## Mg4SnB2 in R3m
r²SCAN results
E_form: -0.1 eV/atom

## ScHf2N in Immm
r²SCAN results
E_form: -1.0 eV/atom

## Na2Sr2Nb6W3Te3O36 in P-3m1
r²SCAN results
E_form: -2.3 eV/atom

## MnIr8 in No. 139
r²SCAN results
E_form: -0.1 eV/atom

## Zn7Fe2O10 in No. 160
r2SCANh results
E_form: -1.7 eV/atom

## Er8Mn7O24 in No. 2
r2SCAN+U results
E_form: -3.1 eV/atom

## BiScSe3 in No. 194
r2SCAN+rVV10 results
E_form: -1.1 eV/atom

## ThWN3 in No. 62
r²SCAN results
E_form: -1.3 eV/atom

## Sc2Mg3Co3 in No. 123
r²SCAN results
E_form: -0.1 eV/atom

## Ag2S in P1, no spin
r2SCAN+rVV10 results
E_form: -0.1 eV/atom
measured: Ag2S (α, orthorhombic, P21/c): formation enthalpy = -32.6 kJ/mol (298 K)

## MgRu5 in P312
r²SCAN results
E_form: 0.0 eV/atom

## Cu2MoO3 in P21/m
r²SCAN results
E_form: -1.3 eV/atom